Calculated properties

1. MnRu2Ga in R-3m, +1.5% biaxial strain in the (10-10) plane, other dimensions held: HSE06 net spin moment 0.00 Bohr magnetons per atom
2. trigonal Fe2O9RuSr3 in P-3m1, No. 164: r2SCAN net spin moment 0.76 Bohr magnetons per atom
3. monoclinic Br5Li2Ni in Cm, No. 8, (010) in-plane biaxial strain of -0.8%: HSE06 net spin moment 0.00 Bohr magnetons per atom
4. cubic CoCr3 in Pm-3n, No. 223: PBEsol net spin moment 0.34 Bohr magnetons per atom